DFT results

* ordered Ga₀.₅Al₀.₅P (space group P-4m2, #115): r²SCAN density 3.23 g/cm³, energy above competing phases 4 meV/atom, cohesive energy 3.93 eV/atom
* ordered ZnGa₀.₁₂₅Al₁.₈₇₅O₄ (space group R-3m, #166): r2SCANh density 4.76 g/cm³, energy above competing phases 1 meV/atom
* FeCoB₂ (iron cobalt boride) (space group Pmc2₁, #26): r²SCAN density 7.27 g/cm³, energy above competing phases 41 meV/atom, states at Fermi level 0.32 per eV per atom
* 1T-CrTe₂: r2SCAN+rVV10 density 6.51 g/cm³, energy above competing phases 18 meV/atom, cohesive energy 3.26 eV/atom, states at Fermi level 0.43 per eV per atom
* PtGaO₄ (platinum gallium oxide) (space group Cmmm, #65): r²SCAN density 8.66 g/cm³, energy above competing phases 51 meV/atom, cohesive energy 4.45 eV/atom, states at Fermi level 0.41 per eV per atom
* Ti₂ON₂ (space group P1, #1): r²SCAN density 4.43 g/cm³, energy above competing phases 59 meV/atom, cohesive energy 6.49 eV/atom
* Ca2Ni3Si5 (space group Ibam): r²SCAN density 4.35 g/cm³, energy above competing phases -1 meV/atom, cohesive energy 4.74 eV/atom, states at Fermi level 0.33 per eV per atom
* ScHf₃Si₄ (scandium hafnium silicide) (space group Pm, #6): r²SCAN density 8.41 g/cm³, energy above competing phases 8 meV/atom, cohesive energy 6.08 eV/atom, states at Fermi level 0.36 per eV per atom